Calculated properties

PBEsol run on polar orthorhombic (Pca21) HfO2 with uncompensated vacancies on 6.25% of the O sites, stress-free, Hf32O60 cell (remark: not checked against measurements) finished: lattice constant a = 5.231 Å, lattice constant b = 5.010 Å, lattice constant c = 4.999 Å
r²SCAN+rVV10 run on Y- and Ta-codoped o-HfO2 (Pca2₁), Y at 3.12% and Ta at 3.12% of the cation sublattice, relaxed lattice parameters and positions (zero stress), one Hf30YTaO64 SQS, no configurational averaging (remark: not checked against measurements) finished: lattice constant a = 5.236 Å, lattice constant b = 5.024 Å, lattice constant c = 5.050 Å
r2SCAN run on vanadium aluminum carbide (P6_3/mmc) finished: lattice constant a = 2.886 Å, lattice constant c = 13.117 Å [experimental value: a = 2.916, c = 13.13 Å]
r²SCAN+rVV10 run on O-deficient orthorhombic Pca2_1 Hf0.25Zr0.75O2 with uncompensated vacancies on 1.56% of the O sites, relaxed lattice parameters and positions (zero stress), one Zr24Hf8O63 SQS, no configurational averaging (remark: not checked against measurements) finished: lattice constant a = 5.260 Å, lattice constant b = 5.051 Å, lattice constant c = 5.064 Å
LDA run on rock salt AlN with Ca on 4.17% of the cation sites and Si on 4.17% of the cation sites, stress-free, one quasi-random Al44Ca2Si2N48 cell (remark: not checked against measurements) finished: lattice constant a = 4.043 Å
r²SCAN+rVV10 run on wurtzite AlN doped with 25% La on the cation sites, relaxed lattice parameters and positions (zero stress), one Al36La12N48 SQS, no configurational averaging (remark: not checked against measurements) finished: lattice constant a = 3.312 Å, lattice constant c = 5.281 Å
LDA run on 8-formula-unit anatase TiO2 supercell with 1 Hf substituted for Ti, (001)-oriented film under -2% biaxial strain, space group P-4, axes of the ideal anatase cell with a ≤ b (remark: not checked against measurements) finished: lattice constant a = 3.692 Å, lattice constant b = 3.692 Å, lattice constant c = 9.920 Å, volume per formula unit = 33.80 Å³
HSE06 run on polar orthorhombic (Pca21) ZrO2 with Y on 3.12% of the cation sites and Ta on 3.12% of the cation sites, stress-free, one quasi-random Zr30YTaO64 cell (remark: not checked against measurements) finished: lattice constant a = 5.272 Å, lattice constant b = 5.061 Å, lattice constant c = 5.088 Å
RPBE run on hcp calcium finished: lattice constant a = 3.973 Å, lattice constant c = 6.534 Å [experimental value: a = 3.98, c = 6.52 Å (hcp, above 450 C)]
r2SCAN run on polar Pca2₁ HfO2 containing Y on 6.25% of cation sites together with compensating O-site vacancies on 1.56% of O sites, (111) layer biaxially strained by -1%, one Hf30Y2O63 quasirandom cell, no configurational averaging (remark: not checked against measurements) finished: lattice constant a = 5.232 Å, lattice constant b = 5.029 Å, lattice constant c = 5.080 Å
r²SCAN+rVV10 run on perovskite-type BaTiO3 in which hafnium replaces 6 of the titanium atoms in 8 formula units, unstressed P4mm structure, one quasi-random configuration, a ≤ b ≤ c in pseudocubic notation (remark: not checked against measurements) finished: lattice constant a = 4.115 Å, lattice constant b = 4.115 Å, lattice constant c = 4.156 Å, volume per formula unit = 70.38 Å³, mean bond angle at the anions that join octahedra = 178.0 degrees
PBEsol run on layered hexagonal (held flat) Al0.83Sc0.17N with In on 4.17% of the cation sites, stress-free, one quasi-random Al38Sc8In2N48 cell (remark: not checked against measurements) finished: lattice constant a = 3.385 Å, lattice constant c = 4.255 Å
LDA run on (110)-oriented rock-salt SrO/BaO superlattice, 3 and 1 cation planes in turn, stress-free, space group Pmmm, pseudocubic axes a ≤ b (remark: not checked against measurements) finished: lattice constant a = 5.167 Å, lattice constant b = 5.167 Å, lattice constant c = 5.174 Å, volume per formula unit = 34.54 Å³, largest deviation of a cell angle from 90° = 0.4 degrees
r2SCAN run on CaGaSn (P6_3/mmc) finished: lattice constant a = 4.467 Å, lattice constant c = 17.763 Å
LDA run on Al0.83Sc0.17N:La (2.08 cat%), layered hexagonal structure with the layers fixed flat, relaxed lattice parameters and positions (zero stress), one Al39Sc8LaN48 SQS, no configurational averaging (remark: not checked against measurements) finished: lattice constant a = 3.365 Å, lattice constant c = 4.208 Å
r²SCAN+rVV10 run on polar orthorhombic (Pca21) ZrO2 with Y on 6.25% of the cation sites and Nb on 6.25% of the cation sites, (001) film at 0% biaxial strain, one quasi-random Zr28Y2Nb2O64 cell (remark: not checked against measurements) finished: lattice constant a = 5.276 Å, lattice constant b = 5.069 Å, lattice constant c = 5.092 Å